Calculated properties

| Crystal | Symmetry | Case | measured | Functional | Remark | Result |
|---|---|---|---|---|---|---|
| rock-salt PbSe | Fm-3m | -1.6% biaxial strain in the (001) plane | unstrained PbSe (NaCl type, Fm-3m): zone-centre TO phonon 44 cm⁻¹ (77 K) | PW91 | without LO-TO splitting | highest zone-center phonon frequency 64 cm⁻¹ |
| monoclinic YGa$_{2}$AlN$_{4}$ | No. 6 | -1.6% (001) biaxial strain | - | LDA | - | calculated band gap 1.36 eV |